{"formula": "At2Br4Cs2Nb", "sg": "I4/mmm, No. 139", "xc": "HSE06", "sizes of the largest moments within atomic spheres (Nb) [μB]": 0.70}
{"formula": "sodium titanium selenide NaTi5Se8", "sg": "C2/m, No. 12", "xc": "HSE06", "sizes of the largest moments within atomic spheres (Ti) [μB]": 0.83}
{"formula": "silver mercury fluoride Ag4HgF12", "sg": "Immm, No. 71", "xc": "HSE06", "sizes of the largest moments within atomic spheres (Ag) [μB]": 0.73, "sizes of the largest moments within atomic spheres (F) [μB]": 0.15}
{"formula": "rubidium sodium manganese bromide Rb2NaMnBr6", "sg": "Fm-3m, No. 225", "xc": "HSE06", "sizes of the largest moments within atomic spheres (Mn) [μB]": 4.14}
{"formula": "F6H6LiO2Ti", "sg": "C2/m, No. 12", "xc": "HSE06", "sizes of the largest moments within atomic spheres (Ti) [μB]": 0.70}
{"formula": "Li4O6RuSb", "sg": "C2, No. 5", "xc": "HSE06", "sizes of the largest moments within atomic spheres (Ru) [μB]": 0.64}
{"formula": "FeO14P4V", "sg": "P1, No. 1", "xc": "HSE06", "sizes of the largest moments within atomic spheres (Fe) [μB]": 4.12}
{"formula": "Cu(HSeO3)2·2H2O", "sg": "P2_1/c, No. 14", "xc": "HSE06", "sizes of the largest moments within atomic spheres (Cu) [μB]": 0.77}
{"formula": "thallium silver magnesium fluoride Tl3AgMg2F9", "sg": "C2/m, No. 12", "xc": "HSE06", "sizes of the largest moments within atomic spheres (Ag) [μB]": 0.64, "sizes of the largest moments within atomic spheres (F) [μB]": 0.10}
{"formula": "barium copper vanadium oxide BaCuV2O7", "sg": "Pnma, No. 62", "xc": "HSE06", "sizes of the largest moments within atomic spheres (Cu) [μB]": 0.77}
{"formula": "barium lanthanum titanium oxide Ba2LaTi2O7", "sg": "I4/mmm, No. 139", "xc": "HSE06", "sizes of the largest moments within atomic spheres (Ti) [μB]": 0.30}
{"formula": "Li2AgUBr8", "sg": "P-1", "xc": "HSE06", "sizes of the largest moments within atomic spheres (U) [μB]": 1.18}
{"formula": "O8Si2UY", "sg": "I-4m2, No. 119", "xc": "HSE06", "sizes of the largest moments within atomic spheres (U) [μB]": 0.90}
{"formula": "strontium manganese tin oxide Sr2MnSn2O8", "sg": "C2/m, No. 12", "xc": "HSE06", "sizes of the largest moments within atomic spheres (Mn) [μB]": 2.70}
{"formula": "CaZn2MnF8", "sg": "I-4", "xc": "HSE06", "sizes of the largest moments within atomic spheres (Mn) [μB]": 4.40}
{"formula": "PdNb3S6", "sg": "R-3", "xc": "HSE06", "sizes of the largest moments within atomic spheres (Nb) [μB]": 0.31}
{"formula": "lanthanum nickel scandium sulfide LaNiScS3", "sg": "P2_1/m, No. 11", "xc": "HSE06", "sizes of the largest moments within atomic spheres (Ni) [μB]": 0.33}
{"formula": "Na3CeI4Br2", "sg": "C2", "xc": "HSE06", "sizes of the largest moments within atomic spheres (Ce) [μB]": 1.00}
{"formula": "NaLi2UCl6", "sg": "R3", "xc": "HSE06", "sizes of the largest moments within atomic spheres (U) [μB]": 2.72}
{"formula": "silver manganese chloride Ag6MnCl12", "sg": "R-3, No. 148", "xc": "HSE06", "sizes of the largest moments within atomic spheres (Mn) [μB]": 4.16, "sizes of the largest moments within atomic spheres (Ag) [μB]": 0.25, "sizes of the largest moments within atomic spheres (Cl) [μB]": 0.19}
{"formula": "AgIrO4", "sg": "P-1", "xc": "HSE06", "sizes of the largest moments within atomic spheres (Ir) [μB]": 0.87, "sizes of the largest moments within atomic spheres (O) [μB]": 0.37, "sizes of the largest moments within atomic spheres (Ag) [μB]": 0.35}
{"formula": "calcium magnesium iron oxide CaMg14FeO16", "sg": "P4/mmm, No. 123", "xc": "HSE06", "sizes of the largest moments within atomic spheres (Fe) [μB]": 3.46}
{"formula": "Ag3F6I2U", "sg": "C2/m, No. 12", "xc": "HSE06", "sizes of the largest moments within atomic spheres (U) [μB]": 0.87}
{"formula": "CeFO", "sg": "P4/nmm, No. 129", "xc": "HSE06", "sizes of the largest moments within atomic spheres (Ce) [μB]": 0.94}